reaction H$_2$* → 2 H* on Al/Rh-terminated RhAl(110) precovered with 6.9 Cl per nm², cell cross-section 1.01 nm^2 by rev-vdW-DF2 -> breaking H–H bond length in the transition state 1.27 angstrom, rigid-slab imaginary frequency at the first-order saddle point, given as a positive number 729 cm^-1, net atomic Bader charges summed over the adsorbate in the transition state -0.10 e, zero-point energy correction to the forward activation energy -0.07 eV
reaction H2* → 2 H* on Si-terminated CoSi2(111) precovered with 10.8 H per nm², cell cross-section 1.12 nm^2 by rev-vdW-DF2 -> breaking H–H bond length in the transition state 0.99 angstrom, rigid-slab imaginary frequency at the first-order saddle point, given as a positive number 1004 cm^-1, net atomic Bader charges summed over the adsorbate in the transition state -0.33 e, zero-point energy correction to the forward activation energy 0.01 eV
reaction H$_2$* → 2 H* on Al/Ir-terminated IrAl(110) precovered with 8.8 Cl per nm², cell cross-section 1.02 nm^2 by rev-vdW-DF2 (remark: the barrier may be too low, as DFT didn't follow the whole path) -> breaking H–H bond length in the transition state 1.48 angstrom, rigid-slab imaginary frequency at the first-order saddle point, given as a positive number 467 cm^-1, net atomic Bader charges summed over the adsorbate in the transition state -0.61 e, zero-point energy correction to the forward activation energy 0.03 eV